Simulation summary

LAK on r2SCAN geometries gives an O atom (bonded to 1 In, 1 Ga and 1 Zn at 1.83 to 2.16 Å) in amorphous InGaZnO4 (defect-free, quenched sample 2) (remark: such values missed their lab check; a learned potential made the glass) a quadrupole coupling C_Q of ¹⁷O of 4.46 MHz.